Computed values

formula & space group & case & theory & result & lab value \\
\hline
Tl$_2$Ba$_2$GeSe$_5$ & I4/m & - & r2SCAN meta-GGA & density 6.07 g/cc; energy relative to the most stable decomposition products 44 meV atom⁻¹; cohesive energy of the solid 3.68 eV per atom & - \\
TiAu$_6$ & C2/m & - & r2SCAN meta-GGA & density 16.90 g/cc; energy relative to the most stable decomposition products 57 meV atom⁻¹; cohesive energy of the solid 3.76 eV per atom; DOS at the Fermi level 0.47 per eV per atom & - \\
Ca$_2$Cu$_3$Mn$_3$Tc$_8$O$_{24}$ & Pm-3 & - & HSE06 hybrid DFT & calculated electronic band gap 1.6 eV & - \\
La$_4$NiMn$_3$O$_{12}$ & R-3 & - & r2SCANh & density 6.87 g/cc & - \\
NiIn2Sb3 & P2 & - & r2SCAN+rVV10 & average volume per atom 29 A^3/atom & - \\
VB$_2$O$_4$ & Cc & - & r2SCAN+U & calculated electronic band gap 1.9 eV & - \\
Pa5Se4S & R-3m & no spin & r2SCAN meta-GGA & formation energy from the elements -1.4 eV per atom & - \\
KAg$_3$Te$_2$ & C2/m & - & HSE06 hybrid DFT & calculated electronic band gap 0.9 eV & - \\
Ba$_3$PdSe$_4$ & Pmmm & - & r2SCAN+rVV10 & net magnetization 0.0 μB per atom & - \\
YScO3 & Pnma & - & HSE06 hybrid DFT & calculated electronic band gap 6.3 eV & YScO3 (amorphous): band gap = 6.0 eV (film) \\
Eu2MoO4 & Pbca & - & r2SCAN+U & shear modulus of elasticity 54 GPa; Young's modulus of elasticity 143 GPa & - \\
LaNi2NO5 & C2/m & - & r2SCAN+U & density 5.21 g/cc; energy relative to the most stable decomposition products 81 meV atom⁻¹; DOS at the Fermi level 0.34 per eV per atom & - \\
Mn$_5$CP$_2$ & C2/m & - & r2SCAN+rVV10 & average volume per atom 11 A^3/atom & - \\
Zn$_9$Fe$_3$N$_8$ & P-1 & - & r2SCAN meta-GGA & maximum on-site magnetic moment 3.20 μ_B; net magnetization 0.00 T; magnitude of the spin polarization at the Fermi level 0.00 %; E(lowest non-FM order) − E(FM) -80 meV per magnetic atom & - \\
Sc$_2$CrMoN$_5$ & P-1 & - & r2SCAN meta-GGA & formation energy from the elements -1.2 eV per atom & - \\
Y2Sc2ZrP3 & C2221 & - & r2SCAN+rVV10 & density 4.80 g/cc; energy relative to the most stable decomposition products 95 meV atom⁻¹; cohesive energy of the solid 5.53 eV per atom; DOS at the Fermi level 0.41 per eV per atom & - \\